GeP (R-3m) by LDA (VWN) (remark: doubtful: it includes the strain energy of another functional's geometry) → energy relative to the P-3m1 structure 19.25 meV/atom
lanthanum oxide (La2O3) (R-3c) by LDA → energy relative to the P-3m1 structure 69.76 meV/atom